Computed values

compound & symmetry & method & energy of the highest-frequency phonon mode [meV] \\
\hline
ordered ZrSb$_{0.5}$P$_{0.5}$ & P6$_{3}$/mmc, No. 194 & PBEsol + SOC & 48 \\
In$_{2}$Te & P$\bar{3}$m1, No. 164 & PBEsol + SOC & 15 \\